DFT results

We ran PBEsol ΔSCF on r2SCAN geometries on a vacant oxygen site adjacent to a silicon-on-hafnium substitution (Vac$_{\mathrm{O}}$–Si$_{\mathrm{Hf}}$) in monoclinic hafnium zirconate (No. 7) (polar orthorhombic phase, Hf and Zr in alternate (001) planes, charge -2, on the O site with 2 Hf at 2.04 to 2.13 Å and 1 Zr at 2.17 Å, atom: Hf with 6 O at 2.05 to 2.42 Å and 1 Si at 2.89 Å, 2.1 Å from the defect) (remark: such values missed their lab check, which had only other elements; the frozen core may make Hf's shifts 10 to 20% too large) and found that its core-level Hf 4f binding-energy shift (relative to the perfect crystal) is -0.85 eV.